{"formula": "Au3 Ba4", "case": "slab cut parallel to the (10-11) plane, roughly 9 Å in thickness, outermost Ba sites occupied by Sr", "xc": "BLYP", "work function [eV]": 1.06}
{"formula": "RuRh5Al6", "sg": "Immm", "case": "(001) surface, 18.9 Å film", "xc": "r2SCAN+D3(BJ)-ATM", "work function [eV]": 4.76}
{"formula": "HfV2Ga4", "sg": "I4/mmm", "case": "(101) surface, 16.0 Å film", "xc": "PBEsol", "work function [eV]": 4.68}
{"formula": "PtSi", "case": "(101) film, about 8 Å thick, with Pd for the outermost Pt", "xc": "PBEsol", "work function [eV]": 4.58}
{"formula": "Sr2AgGa", "sg": "P4/mmm", "case": "(110) surface, 13.5 Å film", "xc": "AM05", "work function [eV]": 1.88}
{"formula": "(100) Pt1 V7 surface", "sg": "I4/mmm", "case": "t_film = 4.2 Å", "xc": "r²SCAN", "work function [eV]": 4.63}
{"formula": "(100) Ag6 La5 Sr1 surface", "sg": "Cmmm", "case": "t_film = 8.0 Å", "xc": "PBEsol", "work function [eV]": 2.95}
{"formula": "Hf1 Mg2 Zn3", "case": "slab cut parallel to the (101) plane, t_film ≈ 12 Å, surface ∥ parent {310}_cubic, outermost Mg → Ca", "xc": "HSE06", "work function [eV]": 3.28}
{"formula": "(100) Au1 Bi2 Sn1 surface", "sg": "Pmmn", "case": "t_film = 3.9 Å", "xc": "mBEEF", "work function [eV]": 4.44}
{"formula": "(10-10) Co1 Ir2 Ru3 surface", "sg": "P-3m1", "case": "t_film = 9.2 Å", "xc": "r2SCAN+rVV10", "work function [eV]": 4.89}
{"formula": "Ti4AlSiN2", "sg": "P-6m2", "case": "(11-20) surface, 4.4 Å film", "xc": "r2SCAN+D3(BJ)", "work function [eV]": 3.41}
{"formula": "(110) Pt3 Rh1 Ru4 surface", "sg": "P4mm", "case": "t_film = 5.7 Å", "xc": "HSE06", "work function [eV]": 5.11}
{"formula": "(11-20) C4 Mo1 Si2 Ta1 surface", "sg": "P3m1", "case": "t_film = 7.8 Å", "xc": "HSE06", "work function [eV]": 4.47}
{"formula": "(010) Ni1 Sc3 Zn2 surface", "sg": "Cmmm", "case": "t_film = 13.7 Å", "xc": "MS-PBEl", "work function [eV]": 3.82}
{"formula": "(001) Cr1 Ni2 surface", "sg": "I4/mmm", "case": "t_film = 21.3 Å", "xc": "HSE06", "work function [eV]": 4.25}
{"formula": "(100) Au2 N1 Sr4 surface", "sg": "I4/mmm", "case": "t_film = 10.1 Å", "xc": "PBEsol", "work function [eV]": 2.48}